Relaxed structures from a DFT study of In at the coincidence interface of Ru(0001) with β-Si3N4(0001)

They can include metastable forms and reference structures, such as a clean host or a free molecule. Learned potentials proposed many of the starting structures, and made any amorphous part.

A periodic cell (InN96Ru149Si72), relaxed in r2SCAN with the first 67 atoms held:
318
Lattice="13.5215 0 0 -6.7608 11.71 0 0 0 24.551" pbc="T T T"
Ru 2.24 0.791 0.638
Ru 4.955 5.45 0.638
Ru -3.128 5.488 0.618
Ru -0.438 5.472 0.638
Ru 6.314 7.772 0.618
Ru -3.189 10.163 0.618
Ru 4.944 0.763 0.735
Ru -0.457 0.888 0.662
Ru -1.814 3.144 0.735
Ru 6.22 3.066 0.662
Ru 9.002 3.11 0.68
Ru 7.588 5.405 0.707
Ru -1.715 7.775 0.707
Ru 0.995 7.759 0.662
Ru 3.627 7.806 0.735
Ru -0.434 10.147 0.68
Ru -5.877 10.243 0.707
Ru 4.95 10.166 0.68
Ru 7.614 0.785 0.839
Ru 10.392 0.82 0.839
Ru 3.578 3.05 0.823
Ru 0.849 3.183 0.823
Ru 2.329 5.48 0.823
Ru -4.508 7.808 0.788
Ru 2.273 10.108 0.839
N 11.282 1.07 21.818
N 2.063 1.39 21.819
N 6.953 1.432 21.818
N 4.525 4.998 21.819
N 0.169 5.326 21.819
N 8.827 5.316 21.804
N -2.257 8.893 21.804
N 2.044 9.211 21.818
N 6.948 9.215 21.804
Si 9.543 3.704 21.879
Si -1.563 5.524 21.944
Si 5.563 6.399 21.944
Si 5.194 9.401 21.879
Si -1.219 10.318 21.879
Si -4.003 11.5 21.944
N 4.497 0.027 22.009
Si 5.221 1.648 21.953
Si -1.186 2.462 21.953
N -2.228 3.9 22.009
Si 2.723 7.603 21.953
N 4.488 7.787 22.009
N 9.013 0.001 23.216
Si 10.805 0.17 23.215
Si 7.971 1.469 23.215
N 8.974 2.833 23.203
N 2.252 3.904 23.213
Si 8.375 6.158 23.232
N -4.508 7.808 23.184
Si -2.761 8.08 23.232
Si 7.904 9.185 23.232
Si 1.502 10.075 23.215
N -0.181 10.261 23.203
N 4.724 10.329 23.203
Si 1.597 2.174 23.281
Si 4.079 4.202 23.281
Si 1.082 5.337 23.281
N -0.166 2.264 23.372
N 4.882 2.631 23.372
N -2.109 6.414 23.38
N 6.606 6.427 23.38
N 2.041 6.818 23.372
N -4.501 10.583 23.38
Ru 10.342 3.922 2.737
Ru 4.985 8.603 2.737
Ru -1.804 10.902 2.737
Ru 0.917 1.541 2.775
Ru 3.594 1.506 2.803
Ru 6.29 1.57 2.786
Ru 11.736 1.579 2.787
Ru -0.494 3.945 2.802
Ru 2.253 3.905 2.825
Ru 4.97 3.929 2.775
Ru 7.65 3.891 2.762
Ru -1.823 6.234 2.847
Ru 0.877 6.246 2.776
Ru 9.012 6.204 2.757
Ru 3.662 6.265 2.803
Ru 6.311 6.27 2.845
Ru -3.116 8.608 2.757
Ru -0.43 8.588 2.763
Ru 2.259 8.568 2.785
Ru 7.627 8.614 2.756
Ru -4.486 10.921 2.846
Ru 6.301 10.949 2.762
Ru 8.995 1.584 2.862
Ru 0.895 10.903 2.861
Ru 3.634 10.941 2.861
Ru 2.249 0.78 4.925
Ru 4.963 0.77 4.933
Ru 7.647 0.78 4.93
Ru 10.37 0.796 4.929
Ru 13.066 0.783 4.923
Ru 0.888 3.118 4.922
Ru 3.616 3.118 4.923
Ru 6.312 3.121 4.923
Ru 9.016 3.145 4.92
Ru 11.705 3.124 4.934
Ru -0.451 5.471 4.924
Ru 2.253 5.479 4.923
Ru 4.963 5.464 4.926
Ru 7.666 5.459 4.906
Ru 10.355 5.455 4.92
Ru -4.508 7.808 4.904
Ru -1.8 7.817 4.903
Ru 0.901 7.81 4.922
Ru 3.611 7.82 4.932
Ru 6.305 7.822 4.917
Ru -3.142 10.146 4.918
Ru -0.47 10.143 4.92
Ru 2.262 10.138 4.93
Ru 4.974 10.137 4.92
Ru 7.651 10.15 4.905
Ru 9.02 6.267 7.046
Ru -3.17 8.585 7.045
Ru 7.677 8.579 7.045
Ru 0.899 1.563 7.075
Ru 3.612 1.575 7.082
Ru 6.317 1.585 7.092
Ru 9.021 1.567 7.084
Ru 11.738 1.552 7.093
Ru -0.443 3.899 7.083
Ru 2.256 3.907 7.072
Ru 4.963 3.902 7.074
Ru 7.673 3.903 7.064
Ru 10.375 3.891 7.07
Ru 3.597 6.247 7.08
Ru 6.318 6.245 7.087
Ru -1.798 6.255 7.084
Ru 0.904 6.253 7.075
Ru -0.451 8.6 7.063
Ru 2.236 8.585 7.091
Ru 4.945 8.593 7.07
Ru -4.51 10.932 7.085
Ru -1.792 10.945 7.07
Ru 0.899 10.936 7.081
Ru 3.607 10.929 7.083
Ru 6.305 10.928 7.061
Ru 10.347 5.471 9.146
Ru 6.325 7.824 9.146
Ru -3.147 10.132 9.146
Ru -0.431 0.747 9.238
Ru 2.245 0.811 9.162
Ru 4.974 0.848 9.205
Ru 7.668 0.796 9.214
Ru 10.375 0.774 9.214
Ru -1.754 3.08 9.208
Ru 0.921 3.107 9.209
Ru 9.019 3.119 9.21
Ru 3.615 3.15 9.207
Ru 6.333 3.159 9.236
Ru 4.94 5.446 9.162
Ru -0.423 5.462 9.164
Ru 2.229 5.462 9.205
Ru 7.725 5.459 9.156
Ru -4.507 7.809 9.238
Ru 0.864 7.814 9.235
Ru 3.542 7.79 9.204
Ru -1.825 7.866 9.153
Ru 2.241 10.149 9.213
Ru 7.624 10.102 9.155
Ru -0.447 10.157 9.208
Ru 4.953 10.153 9.208
Ru -1.845 6.274 11.111
Ru 6.357 6.275 11.111
Ru -4.506 10.883 11.109
Ru 10.505 3.914 11.223
Ru 4.896 8.47 11.223
Ru -1.872 11.044 11.223
Ru 11.73 1.424 11.285
Ru 9.036 1.507 11.267
Ru 3.6 1.604 11.332
Ru 6.426 1.644 11.285
Ru -0.403 3.904 11.339
Ru 7.66 4.009 11.329
Ru 3.571 6.223 11.33
Ru 9.035 6.189 11.31
Ru -0.535 8.541 11.32
Ru -3.11 8.637 11.312
Ru 7.601 8.602 11.312
Ru 2.132 8.651 11.284
Ru 3.55 10.946 11.264
Ru 6.404 10.883 11.323
Ru 0.939 10.976 11.264
Ru 0.954 1.473 11.357
Ru 5.012 3.992 11.357
Ru 0.802 6.255 11.354
In 2.258 3.906 11.753
N 8.662 5.292 13.23
N -2.162 8.764 13.233
N 7.01 9.367 13.231
N 11.307 1.211 13.323
N 2.067 1.355 13.256
N 6.819 1.385 13.322
Si 5.11 1.548 13.33
Si -1.217 2.608 13.329
Si 9.368 3.728 13.305
N 4.556 5.016 13.257
N 0.136 5.335 13.252
Si -1.591 5.594 13.291
Si 5.637 6.385 13.29
Si 2.862 7.557 13.33
N 2.154 9.12 13.323
Si 5.303 9.537 13.306
Si -1.157 10.153 13.307
Si -4.051 11.442 13.291
N 11.136 3.978 13.355
N 4.633 7.881 13.354
N -2.253 11.563 13.356
N 2.253 3.904 14.472
N 9.013 0.001 14.555
Si 10.764 0.255 14.627
Si 7.917 1.391 14.628
Si 1.553 2.275 14.636
Si 4.014 4.113 14.636
Si 1.19 5.322 14.634
Si 8.279 6.208 14.646
N 9.012 7.806 14.586
Si -2.76 7.972 14.647
Si 7.995 9.241 14.646
Si 1.597 10.067 14.627
N -0.184 2.526 14.731
N 4.665 2.483 14.732
N 8.931 2.833 14.706
N 2.274 6.703 14.731
N -0.16 10.223 14.705
N 4.746 10.366 14.705
N -2.06 6.39 14.755
N 6.56 6.396 14.755
N -4.505 10.637 14.755
N 4.517 -0.001 16.115
N 11.266 1.057 16.116
N 2.02 1.43 16.109
N 6.972 1.424 16.116
Si 5.222 1.618 16.148
Si -1.213 2.475 16.148
Si 9.494 3.712 16.117
N 11.259 3.895 16.115
N 4.511 4.94 16.109
N 0.225 5.342 16.108
N 8.779 5.328 16.095
Si -1.542 5.509 16.149
Si 5.539 6.387 16.149
Si 2.746 7.619 16.148
N 4.5 7.818 16.114
N -2.245 8.845 16.096
N 2.04 9.232 16.116
N 6.982 9.249 16.096
Si 5.225 9.439 16.117
Si -1.202 10.271 16.118
Si -4.002 11.526 16.149
N 9.013 0.001 17.532
Si 10.77 0.195 17.54
Si 7.967 1.425 17.54
Si 1.534 2.288 17.546
N 2.252 3.904 17.513
Si 4.011 4.091 17.546
Si 1.211 5.334 17.546
Si 8.295 6.192 17.532
N -4.509 7.807 17.522
Si -2.751 7.994 17.532
Si 7.972 9.237 17.532
Si 1.542 10.093 17.54
N -0.223 2.461 17.584
N 4.74 2.482 17.585
N 8.994 2.866 17.555
N -2.017 6.382 17.583
N 6.532 6.363 17.583
N 2.239 6.769 17.584
N -0.22 10.262 17.555
N 4.743 10.294 17.554
N -4.519 10.678 17.583
N 4.504 0.003 19.031
N 11.285 1.036 18.982
N 2.016 1.424 18.987
N 6.98 1.451 18.982
Si 5.22 1.619 19.029
Si -1.21 2.476 19.029
Si 9.511 3.715 18.99
N -2.252 3.905 19.03
N 4.519 4.94 18.987
N 0.222 5.349 18.986
N 8.775 5.326 18.969
Si -1.539 5.52 19.026
Si 5.547 6.38 19.026
Si 2.747 7.617 19.029
N 4.505 7.805 19.03
N -2.24 8.843 18.97
N 2.013 9.225 18.982
N 6.982 9.255 18.969
Si 5.22 9.422 18.99
Si -1.213 10.285 18.99
Si -4.012 11.523 19.026
N 9.013 0.001 20.44
Si 10.775 0.181 20.409
Si 7.976 1.437 20.409
Si 1.537 2.287 20.421
N 9.017 2.867 20.42
N 2.252 3.905 20.44
Si 4.01 4.094 20.421
Si 1.209 5.332 20.421
Si 8.296 6.195 20.398
N -4.508 7.808 20.418
Si -2.754 7.993 20.399
Si 7.975 9.235 20.398
Si 1.527 10.094 20.409
N -0.231 10.282 20.42
N 4.732 10.274 20.42
N -0.217 2.463 20.471
N 4.735 2.486 20.471
N -2.03 6.383 20.468
N 6.54 6.374 20.468
N 2.239 6.763 20.471
N -4.513 10.666 20.468

A periodic cell (InN96Ru149Si72), relaxed in r2SCAN with the first 67 atoms held:
318
Lattice="13.5215 0 0 -6.7608 11.71 0 0 0 24.551" pbc="T T T"
Ru 2.24 0.791 0.638
Ru 4.955 5.45 0.638
Ru -3.128 5.488 0.618
Ru -0.438 5.472 0.638
Ru 6.314 7.772 0.618
Ru -3.189 10.163 0.618
Ru 4.944 0.763 0.735
Ru -0.457 0.888 0.662
Ru -1.814 3.144 0.735
Ru 6.22 3.066 0.662
Ru 9.002 3.11 0.68
Ru 7.588 5.405 0.707
Ru -1.715 7.775 0.707
Ru 0.995 7.759 0.662
Ru 3.627 7.806 0.735
Ru -0.434 10.147 0.68
Ru -5.877 10.243 0.707
Ru 4.95 10.166 0.68
Ru 7.614 0.785 0.839
Ru 10.392 0.82 0.839
Ru 3.578 3.05 0.823
Ru 0.849 3.183 0.823
Ru 2.329 5.48 0.823
Ru -4.508 7.808 0.788
Ru 2.273 10.108 0.839
N 11.282 1.07 21.818
N 2.063 1.39 21.819
N 6.953 1.432 21.818
N 4.525 4.998 21.819
N 0.169 5.326 21.819
N 8.827 5.316 21.804
N -2.257 8.893 21.804
N 2.044 9.211 21.818
N 6.948 9.215 21.804
Si 9.543 3.704 21.879
Si -1.563 5.524 21.944
Si 5.563 6.399 21.944
Si 5.194 9.401 21.879
Si -1.219 10.318 21.879
Si -4.003 11.5 21.944
N 4.497 0.027 22.009
Si 5.221 1.648 21.953
Si -1.186 2.462 21.953
N -2.228 3.9 22.009
Si 2.723 7.603 21.953
N 4.488 7.787 22.009
N 9.013 0.001 23.216
Si 10.805 0.17 23.215
Si 7.971 1.469 23.215
N 8.974 2.833 23.203
N 2.252 3.904 23.213
Si 8.375 6.158 23.232
N -4.508 7.808 23.184
Si -2.761 8.08 23.232
Si 7.904 9.185 23.232
Si 1.502 10.075 23.215
N -0.181 10.261 23.203
N 4.724 10.329 23.203
Si 1.597 2.174 23.281
Si 4.079 4.202 23.281
Si 1.082 5.337 23.281
N -0.166 2.264 23.372
N 4.882 2.631 23.372
N -2.109 6.414 23.38
N 6.606 6.427 23.38
N 2.041 6.818 23.372
N -4.501 10.583 23.38
Ru 10.341 3.922 2.734
Ru 4.987 8.606 2.736
Ru -1.802 10.904 2.736
Ru 0.915 1.547 2.777
Ru 3.598 1.513 2.805
Ru 6.291 1.574 2.787
Ru 11.736 1.583 2.788
Ru -0.493 3.944 2.804
Ru 2.254 3.908 2.818
Ru 4.969 3.93 2.776
Ru 7.653 3.893 2.759
Ru -1.825 6.242 2.839
Ru 9.012 6.208 2.768
Ru 0.879 6.25 2.779
Ru 3.658 6.269 2.806
Ru 6.315 6.276 2.837
Ru -3.114 8.614 2.754
Ru -0.434 8.59 2.764
Ru 2.258 8.572 2.786
Ru 7.626 8.619 2.753
Ru -4.486 10.923 2.84
Ru 6.301 10.951 2.761
Ru 8.995 1.59 2.864
Ru 0.896 10.906 2.862
Ru 3.633 10.944 2.861
Ru -0.452 0.794 4.92
Ru 2.251 0.787 4.904
Ru 4.963 0.782 4.932
Ru 7.647 0.787 4.933
Ru 10.369 0.804 4.93
Ru 0.888 3.126 4.921
Ru 3.618 3.125 4.923
Ru 6.31 3.126 4.921
Ru 11.71 3.13 4.931
Ru 9.015 3.152 4.933
Ru -0.452 5.478 4.905
Ru 2.253 5.487 4.921
Ru 4.96 5.471 4.905
Ru 7.664 5.466 4.901
Ru 10.357 5.464 4.917
Ru -4.507 7.819 4.902
Ru -1.801 7.825 4.916
Ru 0.901 7.815 4.926
Ru 3.611 7.825 4.931
Ru 6.304 7.83 4.926
Ru -0.47 10.147 4.924
Ru 2.261 10.145 4.932
Ru 4.974 10.143 4.918
Ru -3.14 10.157 4.913
Ru 7.65 10.16 4.899
Ru 2.258 3.92 7.041
Ru 9.02 6.272 7.043
Ru -3.161 8.608 7.038
Ru 7.67 8.599 7.039
Ru 0.904 1.582 7.084
Ru 3.614 1.596 7.084
Ru 6.317 1.6 7.089
Ru 9.022 1.582 7.093
Ru 11.737 1.567 7.085
Ru -0.433 3.9 7.095
Ru 4.958 3.91 7.083
Ru 7.674 3.916 7.051
Ru 10.375 3.899 7.054
Ru -1.791 6.267 7.072
Ru 0.911 6.261 7.086
Ru 3.587 6.256 7.081
Ru 6.31 6.262 7.061
Ru -0.453 8.61 7.077
Ru 2.237 8.597 7.085
Ru 4.942 8.605 7.074
Ru -4.51 10.947 7.075
Ru 0.901 10.947 7.086
Ru 3.604 10.94 7.081
Ru 6.304 10.941 7.056
Ru -1.785 10.959 7.066
Ru -0.416 5.465 9.149
Ru 4.929 5.455 9.136
Ru 7.728 5.467 9.114
Ru 10.34 5.474 9.12
Ru 6.318 7.838 9.143
Ru 7.623 10.133 9.134
Ru -3.143 10.171 9.131
Ru -0.427 0.772 9.236
Ru 2.254 0.82 9.154
Ru 7.667 0.813 9.213
Ru 10.378 0.787 9.201
Ru 4.973 0.874 9.21
Ru -1.741 3.103 9.198
Ru 9.018 3.147 9.219
Ru 6.337 3.183 9.245
Ru -4.508 7.826 9.17
Ru 0.866 7.821 9.244
Ru 3.545 7.793 9.206
Ru -1.835 7.877 9.161
Ru -0.439 10.17 9.211
Ru 2.243 10.163 9.218
Ru 4.946 10.172 9.2
Ru 0.911 3.106 9.26
Ru 3.636 3.15 9.258
Ru 2.23 5.502 9.261
Ru -1.806 6.27 11.109
Ru 6.329 6.27 11.081
Ru -4.513 10.888 11.102
Ru 10.512 3.883 11.228
Ru 4.898 8.5 11.223
Ru -1.864 11.062 11.22
Ru 9.051 1.541 11.261
Ru 11.722 1.457 11.269
Ru 6.45 1.676 11.29
Ru 2.267 3.922 11.255
Ru 4.971 3.993 11.35
Ru 7.719 3.982 11.347
Ru -0.535 8.558 11.325
Ru -3.084 8.729 11.313
Ru 2.134 8.678 11.286
Ru 7.564 8.675 11.297
Ru 6.381 10.898 11.296
Ru 0.944 11.006 11.267
Ru 3.555 10.959 11.258
Ru 0.976 1.52 11.357
Ru 3.563 1.665 11.379
Ru -0.336 3.906 11.38
Ru 0.815 6.236 11.354
Ru 3.578 6.178 11.367
In 9.063 6.416 11.677
N 2.108 1.374 13.224
N 4.533 5.012 13.225
N 0.168 5.278 13.22
N -2.167 8.77 13.237
N 7.013 9.345 13.242
N 11.318 1.192 13.319
N 6.832 1.377 13.33
Si 5.121 1.54 13.328
Si -1.191 2.581 13.33
Si -1.566 5.564 13.281
Si 5.653 6.368 13.284
Si 2.871 7.533 13.326
N 2.15 9.088 13.325
Si 5.309 9.512 13.318
Si -1.153 10.155 13.309
Si -4.043 11.433 13.283
Si 9.404 3.642 13.351
N 11.163 3.947 13.365
N 8.617 5.144 13.39
N 4.641 7.861 13.357
N -2.247 11.559 13.357
N 2.266 3.889 14.521
Si 10.77 0.238 14.624
Si 7.925 1.354 14.643
Si 1.581 2.28 14.621
Si 4.002 4.102 14.62
Si 1.213 5.284 14.62
N 9.013 7.752 14.583
Si -2.751 7.949 14.646
Si 8.002 9.209 14.649
Si 1.599 10.04 14.627
N 2.258 11.678 14.551
N -0.164 2.499 14.727
N 4.677 2.478 14.726
Si 8.265 6.141 14.722
N -2.035 6.371 14.742
N 2.278 6.682 14.724
N -0.156 10.21 14.707
N 4.75 10.347 14.709
N -4.503 10.619 14.745
N 8.977 2.757 14.754
N 6.551 6.378 14.769
N 11.277 1.038 16.113
N 2.029 1.414 16.099
N 6.973 1.401 16.125
Si 5.224 1.607 16.145
Si -1.198 2.455 16.143
Si 9.51 3.676 16.146
N 11.272 3.876 16.12
N 4.512 4.927 16.103
N 0.234 5.325 16.097
Si -1.528 5.492 16.146
Si 2.745 7.599 16.144
N 4.498 7.805 16.119
N -2.246 8.828 16.093
N 2.037 9.21 16.116
N 6.989 9.228 16.098
Si 5.228 9.422 16.121
Si -1.201 10.258 16.117
Si -4.001 11.512 16.143
N -2.242 11.695 16.111
N 8.782 5.291 16.156
Si 5.53 6.373 16.157
Si 10.775 0.182 17.538
Si 7.969 1.407 17.549
Si 1.542 2.274 17.538
N 2.255 3.89 17.523
Si 4.011 4.08 17.541
Si 1.214 5.318 17.54
N 9.014 7.792 17.528
Si -2.748 7.979 17.532
Si 7.975 9.224 17.536
Si 1.543 10.077 17.538
N 2.256 11.694 17.531
N -0.216 2.446 17.582
N 4.743 2.472 17.582
N 9.003 2.841 17.58
Si 8.293 6.177 17.564
N -2.012 6.369 17.577
N 6.531 6.355 17.591
N 2.24 6.755 17.584
N -0.22 10.248 17.554
N 4.747 10.282 17.555
N -4.517 10.665 17.581
N 11.289 1.028 18.98
N 2.019 1.414 18.985
N 6.98 1.439 18.988
Si 5.22 1.612 19.029
Si -1.206 2.468 19.026
Si 9.515 3.704 19.003
N -2.25 3.897 19.033
N 4.519 4.932 18.985
N 0.224 5.34 18.984
N 8.776 5.314 18.992
Si -1.536 5.512 19.025
Si 5.544 6.372 19.029
Si 2.746 7.607 19.028
N 4.504 7.798 19.034
N -2.239 8.834 18.967
N 2.012 9.216 18.983
N 6.984 9.247 18.972
Si 5.22 9.414 18.992
Si -1.212 10.277 18.989
Si -4.011 11.515 19.023
N -2.256 11.704 19.029
Si 10.777 0.178 20.408
Si 7.976 1.431 20.412
Si 1.538 2.282 20.417
N 9.019 2.858 20.429
N 2.253 3.9 20.443
Si 4.01 4.09 20.42
Si 1.209 5.327 20.419
Si 8.294 6.194 20.407
N 9.013 7.805 20.421
Si -2.753 7.99 20.399
Si 7.976 9.232 20.4
Si 1.528 10.089 20.407
N -0.231 10.277 20.419
N 4.733 10.271 20.419
N 2.254 11.706 20.44
N -0.216 2.459 20.471
N 4.735 2.482 20.47
N -2.029 6.379 20.466
N 6.539 6.373 20.471
N 2.239 6.759 20.473
N -4.512 10.663 20.469

A periodic cell (InN96Ru149Si72), relaxed in r2SCAN with the first 67 atoms held:
318
Lattice="13.5215 0 0 -6.7608 11.71 0 0 0 24.551" pbc="T T T"
Ru 2.24 0.791 0.638
Ru 4.955 5.45 0.638
Ru -3.128 5.488 0.618
Ru -0.438 5.472 0.638
Ru 6.314 7.772 0.618
Ru -3.189 10.163 0.618
Ru 4.944 0.763 0.735
Ru -0.457 0.888 0.662
Ru -1.814 3.144 0.735
Ru 6.22 3.066 0.662
Ru 9.002 3.11 0.68
Ru 7.588 5.405 0.707
Ru -1.715 7.775 0.707
Ru 0.995 7.759 0.662
Ru 3.627 7.806 0.735
Ru -0.434 10.147 0.68
Ru -5.877 10.243 0.707
Ru 4.95 10.166 0.68
Ru 7.614 0.785 0.839
Ru 10.392 0.82 0.839
Ru 3.578 3.05 0.823
Ru 0.849 3.183 0.823
Ru 2.329 5.48 0.823
Ru -4.508 7.808 0.788
Ru 2.273 10.108 0.839
N 11.282 1.07 21.818
N 2.063 1.39 21.819
N 6.953 1.432 21.818
N 4.525 4.998 21.819
N 0.169 5.326 21.819
N 8.827 5.316 21.804
N -2.257 8.893 21.804
N 2.044 9.211 21.818
N 6.948 9.215 21.804
Si 9.543 3.704 21.879
Si -1.563 5.524 21.944
Si 5.563 6.399 21.944
Si 5.194 9.401 21.879
Si -1.219 10.318 21.879
Si -4.003 11.5 21.944
N 4.497 0.027 22.009
Si 5.221 1.648 21.953
Si -1.186 2.462 21.953
N -2.228 3.9 22.009
Si 2.723 7.603 21.953
N 4.488 7.787 22.009
N 9.013 0.001 23.216
Si 10.805 0.17 23.215
Si 7.971 1.469 23.215
N 8.974 2.833 23.203
N 2.252 3.904 23.213
Si 8.375 6.158 23.232
N -4.508 7.808 23.184
Si -2.761 8.08 23.232
Si 7.904 9.185 23.232
Si 1.502 10.075 23.215
N -0.181 10.261 23.203
N 4.724 10.329 23.203
Si 1.597 2.174 23.281
Si 4.079 4.202 23.281
Si 1.082 5.337 23.281
N -0.166 2.264 23.372
N 4.882 2.631 23.372
N -2.109 6.414 23.38
N 6.606 6.427 23.38
N 2.041 6.818 23.372
N -4.501 10.583 23.38
Ru 10.339 3.924 2.734
Ru 4.983 8.604 2.734
Ru -1.807 10.903 2.736
Ru 0.912 1.544 2.78
Ru 3.593 1.512 2.807
Ru 6.289 1.571 2.788
Ru 11.737 1.583 2.783
Ru -0.494 3.942 2.807
Ru 2.252 3.908 2.82
Ru 4.965 3.929 2.78
Ru 7.647 3.893 2.761
Ru -1.829 6.239 2.841
Ru 0.877 6.249 2.78
Ru 9.01 6.206 2.756
Ru 3.654 6.269 2.809
Ru 6.31 6.275 2.841
Ru -3.119 8.611 2.756
Ru -0.434 8.59 2.761
Ru 2.257 8.567 2.783
Ru 7.623 8.616 2.755
Ru -4.491 10.92 2.844
Ru 6.299 10.952 2.758
Ru 8.991 1.587 2.858
Ru 0.891 10.906 2.859
Ru 3.629 10.943 2.871
Ru 2.244 0.782 4.911
Ru 4.955 0.779 4.933
Ru 7.639 0.786 4.939
Ru 10.365 0.8 4.929
Ru 13.062 0.79 4.935
Ru 0.882 3.122 4.925
Ru 3.611 3.12 4.928
Ru 6.303 3.125 4.924
Ru 11.703 3.13 4.932
Ru 9.009 3.153 4.918
Ru -0.458 5.475 4.907
Ru 2.248 5.486 4.928
Ru 4.956 5.471 4.91
Ru 7.661 5.464 4.902
Ru 10.35 5.461 4.919
Ru -1.806 7.822 4.902
Ru 0.895 7.809 4.925
Ru 3.603 7.823 4.944
Ru 6.298 7.822 4.917
Ru 9.006 7.815 4.902
Ru -0.478 10.146 4.922
Ru 2.255 10.14 4.931
Ru 4.967 10.14 4.919
Ru -3.15 10.151 4.921
Ru 7.648 10.155 4.906
Ru 2.249 3.915 7.045
Ru 9.011 6.273 7.039
Ru -3.179 8.595 7.041
Ru 7.667 8.586 7.05
Ru 0.889 1.576 7.101
Ru 3.6 1.591 7.094
Ru 6.307 1.591 7.098
Ru 9.003 1.581 7.066
Ru 11.736 1.567 7.074
Ru -0.441 3.901 7.091
Ru 4.943 3.91 7.087
Ru 7.661 3.916 7.06
Ru 10.367 3.903 7.07
Ru -1.806 6.263 7.076
Ru 0.901 6.254 7.091
Ru 3.578 6.255 7.101
Ru 6.308 6.252 7.079
Ru -0.461 8.605 7.069
Ru 2.231 8.579 7.077
Ru 4.933 8.594 7.063
Ru -4.521 10.936 7.084
Ru 0.879 10.947 7.067
Ru 3.595 10.935 7.094
Ru 6.3 10.94 7.054
Ru -1.804 10.952 7.07
Ru 10.361 0.799 9.144
Ru 7.713 5.473 9.149
Ru 10.342 5.487 9.146
Ru 6.309 7.827 9.142
Ru -1.841 7.874 9.149
Ru 2.241 0.814 9.163
Ru 7.662 0.8 9.205
Ru 4.946 0.863 9.207
Ru -1.754 3.101 9.203
Ru 9.011 3.129 9.188
Ru 6.315 3.175 9.237
Ru -0.436 5.467 9.163
Ru 4.931 5.461 9.161
Ru 0.848 7.811 9.245
Ru 3.524 7.807 9.236
Ru 9.003 7.818 9.23
Ru -3.161 10.146 9.153
Ru 7.609 10.113 9.158
Ru -0.454 10.165 9.202
Ru 2.215 10.152 9.16
Ru 4.949 10.157 9.161
Ru 13.069 0.755 9.26
Ru 0.895 3.101 9.264
Ru 3.627 3.148 9.265
Ru 2.213 5.492 9.269
Ru -1.849 6.289 11.113
Ru 6.35 6.28 11.107
Ru -4.529 10.889 11.113
Ru 8.994 1.62 11.248
Ru 10.489 3.92 11.215
Ru -1.864 11.047 11.211
Ru 11.718 1.478 11.289
Ru 6.411 1.656 11.28
Ru 2.25 3.911 11.26
Ru 7.708 3.988 11.298
Ru 9.027 6.201 11.311
Ru 4.917 8.46 11.254
Ru -3.129 8.641 11.309
Ru -0.565 8.577 11.331
Ru 2.092 8.644 11.302
Ru 7.6 8.6 11.305
Ru 6.422 10.884 11.345
Ru 0.827 11.003 11.272
Ru 0.966 1.508 11.367
Ru 3.556 1.671 11.395
Ru -0.362 3.887 11.375
Ru 4.961 3.991 11.351
Ru 0.818 6.232 11.361
Ru 3.539 6.177 11.374
In 3.571 10.907 11.511
N 2.115 1.378 13.228
N 4.522 5.004 13.224
N 0.169 5.293 13.223
N 8.691 5.274 13.231
N -2.14 8.763 13.224
N 7.052 9.337 13.245
N 6.829 1.35 13.315
Si 5.117 1.532 13.332
Si -1.182 2.604 13.344
Si 9.399 3.708 13.311
Si -1.565 5.585 13.28
Si 5.644 6.348 13.286
Si 2.864 7.526 13.338
Si -1.135 10.157 13.313
Si -4.036 11.435 13.287
N 11.352 1.211 13.355
N 11.165 3.971 13.357
N 4.643 7.845 13.374
N 2.126 9.061 13.359
Si 5.361 9.462 13.36
N -2.243 11.55 13.361
N 2.269 3.89 14.524
N 2.28 11.688 14.54
Si 10.795 0.248 14.645
Si 7.935 1.373 14.62
Si 1.588 2.284 14.627
Si 4.004 4.099 14.621
Si 1.215 5.286 14.625
Si 8.299 6.19 14.643
N -4.483 7.79 14.592
Si -2.732 7.961 14.64
Si 1.603 10.042 14.64
N -0.152 2.52 14.739
N 4.685 2.478 14.726
N 8.95 2.815 14.709
N -2.024 6.383 14.746
N 6.573 6.364 14.747
N 2.289 6.672 14.74
Si 8.028 9.225 14.662
N -0.148 10.221 14.719
N 4.767 10.343 14.71
N -4.494 10.638 14.755
N 11.288 1.045 16.127
N 2.037 1.421 16.105
N 6.989 1.411 16.11
Si 5.238 1.613 16.144
Si 9.509 3.699 16.12
N 11.275 3.883 16.113
N 4.525 4.927 16.098
N 0.238 5.328 16.102
N 8.795 5.316 16.097
Si -1.522 5.499 16.145
Si 5.551 6.368 16.145
N 4.514 7.803 16.12
N -2.232 8.837 16.094
N 2.052 9.216 16.128
N 6.999 9.234 16.101
Si 5.238 9.421 16.133
Si -1.192 10.266 16.124
N -2.23 11.704 16.118
Si -1.19 2.468 16.15
Si 2.757 7.599 16.15
Si -3.989 11.523 16.152
Si 10.781 0.186 17.547
Si 7.978 1.417 17.539
Si 1.549 2.281 17.543
N 2.264 3.896 17.524
Si 4.021 4.085 17.539
Si 1.22 5.322 17.543
Si 8.307 6.183 17.531
N -4.497 7.799 17.525
Si -2.74 7.986 17.53
Si 7.985 9.228 17.539
Si 1.551 10.082 17.546
N 2.264 11.701 17.53
N -0.209 2.454 17.589
N 4.753 2.477 17.58
N 9.006 2.857 17.557
N -2.007 6.374 17.577
N 6.543 6.353 17.581
N 2.248 6.758 17.589
N -0.21 10.256 17.56
N 4.753 10.285 17.56
N -4.509 10.671 17.585
N 11.293 1.032 18.985
N 2.024 1.418 18.988
N 6.988 1.445 18.98
Si 5.227 1.615 19.028
Si -1.202 2.472 19.03
Si 9.518 3.71 18.991
N -2.246 3.9 19.03
N 4.527 4.935 18.982
N 0.228 5.343 18.985
N 8.782 5.32 18.971
Si -1.532 5.515 19.024
Si 5.554 6.373 19.023
Si 2.753 7.61 19.032
N 4.512 7.799 19.033
N -2.233 8.837 18.968
N 2.02 9.219 18.988
N 6.989 9.249 18.972
Si 5.227 9.415 18.996
Si -1.208 10.281 18.992
Si -4.005 11.519 19.027
N -2.25 11.708 19.032
Si 10.778 0.179 20.411
Si 7.978 1.435 20.41
Si 1.542 2.285 20.419
N 9.021 2.864 20.421
N 2.256 3.902 20.442
Si 4.014 4.093 20.418
Si 1.211 5.329 20.421
Si 8.299 6.193 20.397
N -4.505 7.805 20.419
Si -2.75 7.991 20.398
Si 7.979 9.232 20.402
Si 1.53 10.092 20.41
N -0.229 10.279 20.422
N 4.735 10.272 20.42
N 2.255 11.709 20.44
N -0.213 2.461 20.473
N 4.739 2.484 20.469
N -2.027 6.38 20.465
N 6.543 6.372 20.468
N 2.242 6.76 20.474
N -4.51 10.664 20.47
